{"formula": "trigonal InSbSe", "sg": "P-3m1", "case": "neutral Se vacancy (V_Se), Se-rich limit", "xc": "r2SCAN+rVV10", "formation energy [eV]": 2.65}
{"formula": "tetragonal BaTiO3", "case": "(1 0 0)-oriented surface, slab: large", "xc": "the study of adsorption in HSE06+D4 (starting from r2SCAN's structures)", "E_ads of OH (HSE06+D4) [eV]": 1.07}
{"formula": "LaAu2", "sg": "P6/mmm", "case": "element: Au", "xc": "r²SCAN", "¹⁹⁷Au Mössbauer quadrupole splitting ΔEQ [mm/s]": 3.98}
{"formula": "orthorhombic Sc5Te2", "sg": "Cmcm", "xc": "r²SCAN", "remark": "the magnetic order is undecided", "largest site-resolved magnetic moment [Bohr magnetons]": 0.47, "magnetisation μ0M [T]": 0.08, "absolute value of the spin polarization at EF [%]": 5, "energy advantage of parallel spin alignment over the best alternative arrangement [meV per magnetic atom]": 0.0}